compound	space group	system	functional	remark	net spin moment of the cell [μB]	largest spin moment on one atom [μB]
AgNO2	#44	cadmium atom occupying a silver lattice site, 1 out of 8	vdW-DF2	doubtful: the moment doesn't fit the electron count, so bands are partly filled on this k-mesh	0.533	0.089
2H-WSe2	#194	vanadium atom occupying a tungsten lattice site, 25% V doping, -0.5% biaxial strain in the (0001) plane	r²SCAN	-	0.968	1.070
Al3PAs2	#156	sulfur atom occupying a phosphorus lattice site, 1 out of 4	LDA	doubtful	0.169	0.032
rock-salt KI	-	lead atom occupying a potassium lattice site, 1 out of 16	PBE+D3(BJ)	-	1	0.916